{"compound": "Fe12Si5", "space_group": "R32", "method": "r2SCAN meta-GGA", "energy of formation [eV per atom]": -0.2}
{"compound": "cubic double perovskite ScPb2TaO6", "method": "TPSS", "calculated smallest direct gap [eV]": 2.595}
{"compound": "Pd3NiAu2", "space_group": "P4/mmm", "method": "r2SCAN meta-GGA", "net moment [μB per atom]": 0.3}
{"compound": "Pb4SnSe2Te3", "space_group": "R-3m", "system": "+2.25% biaxial strain parallel to (0001), zero out-of-plane strain", "method": "HSE06 hybrid DFT", "calculated band gap [eV]": 0.7}